DFT results

- dissociation step *Mo(C2H4)Br3 → *MoBr3 + *C2H4 on the (110) facet of Mo: harmonic transition-state theory on RPBE//rev-vdW-DF2 (remark: a lower path, on which other bonds change too, may exist; a reactant or product has no intact minimum; further bonds break past the saddle) base-10 logarithm of the forward reaction rate constant in s⁻¹ at 200 °C 3.0, base-10 logarithm of the forward reaction rate constant in s⁻¹ at 300 °C 4.6, base-10 logarithm of the forward reaction rate constant in s⁻¹ at 400 °C 5.8